PBEsol on r²SCAN geometries predicts that Re on Ni's site in amorphous Ni50Zr50 (mean over sites) (remark: not checked against measurements; a learned potential made the glass; only 1 site gave a value; sites were chosen for an easy hop of the host's atom) has a binding energy to a neighbouring Ni vacancy (positive if they attract) of -0.22 eV and a barrier to hop into a neighbouring Ni vacancy of 0.66 eV.
PBEsol on r²SCAN geometries predicts that Na_Ni in a-Ni<sub>55</sub>W<sub>45</sub> (average over sites) (remark: not checked against measurements; a learned potential made the glass; only 1 site gave a value; sites were chosen for an easy hop of the host's atom) has a binding energy to a neighbouring Ni vacancy (positive if they attract) of -0.58 eV.
PBEsol on r²SCAN geometries predicts that In_Ni in a-Ni<sub>50</sub>Ta<sub>50</sub> (average over sites) (remark: not checked against measurements; a learned potential made the glass; only 2 sites gave a value; sites were chosen for an easy hop of the host's atom) has a binding energy to a neighbouring Ni vacancy (positive if they attract) of 0.30 eV.